With HSE06 hybrid DFT, we obtain for Rb3RhClF5 (Cm) an average distance from Cl to the nearest atom of 2.338 Å and an average distance from F to the nearest atom of 1.983 Å.
Calculations on Ni_i[0] in Rb2NiBr4Cl2 (I4/mmm) (36-atom cell) with DFT (PBEsol) (remark: doubtful: the moment doesn't fit the electron count, so bands are partly filled on this k-mesh) yield an average DOS within approximately ±0.4 eV of the Fermi level of 0.392 states/eV per atom, a spin polarization near the Fermi level of -6.23 %, a total magnetic moment per cell of 0.585 μ_B and a largest local spin magnetic moment μ_spin of 0.315 μ_B.
Calculations on Ti2Ru4PtAl3(11-20) (R3m) (6.4 Å film) with vdW-DF2 yield a work function of 4.89 eV.
With r2SCAN meta-GGA, we obtain for MnAu6Ag2 (C2/m) a net magnetic moment μ of 0.51 μB per atom.